DFT results

## tetragonal Ca3 N3 Ni4 Si4 (I4/mmm), Al atom occupying a Si lattice site (site 1 of 2), 25% Al substitution
DFT-PBEsol results
density of states within about 0.4 eV of the Fermi level: 0.281 states/eV per atom